DFT results

At the PET-OMAD-S (machine-learned potential) level, barium hexafluorostannate (R-3) (under biaxial strain of +1.5% in the (0001) plane) shows an energy relative to the unstrained cell of 1.595 meV/atom and a mean in-plane stress, positive in tension of 1.075 GPa.